Q: What does MACE-MPA-0 (machine-learned potential) give for GaInCu2Te4 (space group I-4, tetragonal) (+1.5% biaxial strain parallel to (110))?
A: The lowest zone-center optical phonon frequency (negative if imaginary) is 55.38 1/cm.

Q: What does DFT (r2SCAN) give for Cd2STe (space group Pmn21) (at 0.5 GPa)?
A: The lowest zone-center optical phonon frequency (negative if imaginary) is 32.33 1/cm.

Q: What does DFT (r2SCAN) give for CrN2 (chromium dinitride) (space group P-6m2, hexagonal)?
A: The lowest zone-center optical phonon frequency (negative if imaginary) is 633.7 1/cm.

Task: estimate the rev-vdW-DF2 result for SnHfS2Se2 (space group P-3m1, trigonal) (-1% biaxial strain parallel to (0001)).
Answer: lowest zone-center optical phonon frequency (negative if imaginary) 23.58 1/cm

Q: What does DFT (r2SCAN) give for AlPTe3Se (space group P1, triclinic)?
A: The lowest zone-center optical phonon frequency (negative if imaginary) is 40.04 1/cm.

Q: What does HSE12s give for GeTaSi2C3Sn (space group Cm)?
A: The lowest zone-center optical phonon frequency (negative if imaginary) is 117.5 1/cm.

Task: estimate the DFT (r2SCAN) result for AlIn3As2P2 (space group P3m1, trigonal).
Answer: lowest zone-center optical phonon frequency (negative if imaginary) 42.81 1/cm, directionally averaged lattice thermal conductivity κ_L at 300 K 28.14 W/mK, κ_lat ⊥ c at 300 K 30.96 W/mK, κ_L along the c axis at 300 K 22.48 W/mK and isotopically pure lattice thermal conductivity κ_pure at 300 K, averaged over x, y and z 28.24 W/mK

Q: What does hybrid DFT (HSE06) give for ZnTiZr (space group I4mm, tetragonal) (constrained to the ZrTiAg lattice)?
A: The lowest zone-center optical phonon frequency (negative if imaginary) is 145.1 1/cm.

Task: estimate the hybrid DFT (HSE06) result for Sn6O (space group P-31m, trigonal).
Answer: lowest zone-center optical phonon frequency (negative if imaginary) -175.8 1/cm

Q: What does PET-MAD-S 1.6 (machine-learned potential) give for InGaAsSb (space group P3m1, trigonal) (+0.75% biaxial strain parallel to (11-20))?
A: The lowest zone-center optical phonon frequency (negative if imaginary) is 26.83 1/cm.

Task: estimate the DFT-PBEsol result for Cu3PS4 (copper(I) tetrathiophosphate) (space group P-43m, cubic) (constrained to the Cu3PSe4 lattice).
Answer: lowest zone-center optical phonon frequency (negative if imaginary) 61.11 1/cm

Q: What does DFT-PBEsol give for HgN2 (space group C2/m)?
A: The lowest zone-center optical phonon frequency (negative if imaginary) is -37.66 1/cm.

Q: What does hybrid DFT (HSE06) give for RuMoVTa (space group P4mm, tetragonal) (+1.5% biaxial strain parallel to (100))?
A: The lowest zone-center optical phonon frequency (negative if imaginary) is 127.0 1/cm.

Task: estimate the DFT (r2SCAN) result for SnCGeSi5 (space group Pmm2, orthorhombic).
Answer: lowest zone-center optical phonon frequency (negative if imaginary) 76.81 1/cm

Task: estimate the hybrid DFT (HSE06) result for CoB (cobalt monoboride) (space group Pnma, orthorhombic) (-3% biaxial strain parallel to (010)).
Answer: lowest zone-center optical phonon frequency (negative if imaginary) 200.0 1/cm

Q: What does r2SCAN+D3(BJ) give for Ga4TeSeS2 (space group Cm) (+2% biaxial strain in the (100) plane, other dimensions held)?
A: The lowest zone-center optical phonon frequency (negative if imaginary) is 60.13 1/cm.